Calculated properties

[PBEsol] cubic Cu in Fm-3m, O adatom on the (111) surface, unreconstructed, with the B step (close-packed, with a triangular microfacet), on the vicinal (332) surface with terraces 11.7 Å wide, one O per 7.6 Å of step, with O at the step, bonded to 2 Cu of the step's edge and 1 Cu of the step's foot: height above the unrelaxed step edge = -0.10 Å, offset from the unrelaxed step edge towards the lower terrace = 1.19 Å, shortest O-Cu distance = 1.86 Å
[PBEsol] hexagonal Ru in P63/mmc, O adatom on the (0001) surface, unreconstructed, with the B step (close-packed, with a triangular microfacet), on the vicinal (01-19) surface with terraces 10.5 Å wide on average, between A and B steps in turn, one O per 8.1 Å of step, with O at the step, bonded to 2 Ru of the step's edge and 1 Ru of the step's foot: height above the unrelaxed step edge = 0.04 Å, offset from the unrelaxed step edge towards the lower terrace = 1.28 Å, shortest O-Ru distance = 1.98 Å